Rh_2 cluster on the hydroxylated (-111) surface of monoclinic HfO2 with 2.3 nm⁻² terminal OH and 2.3 nm⁻² bridging OH (no chemical reaction with the support) was studied in DFT-PBEsol (remark: the same calculation in r2SCAN+rVV10 missed its lab check; rests on an intact structure that is metastable against reacting with the surface), where its energy change on going from the flat-lying to the heaped or upright form equals 1.34 eV.
Within DFT-PBEsol, Ni2 supported on trimethylsilylated α-cristobalite SiO2(101) with OSiMe3 and OH surface densities of 2.4 and 2.4 nm⁻², respectively (no chemical reaction with the support) (remark: the same calculation in r2SCAN+rVV10 missed its lab check; an atom lies within the surface; rests on an intact structure that is metastable against reacting with the surface) is found to have an energy change on going from the flat-lying to the heaped or upright form of 0.41 eV.
Sn 3-mer on Si(111) with a complete CH3 termination of one CH3 on every top Si atom (no chemical reaction with the support) was studied in DFT-PBEsol (remark: the same calculation in r2SCAN+rVV10 missed its lab check; may include a change of the surface itself), where its energy change on going from the flat-lying to the heaped or upright form equals -0.01 eV.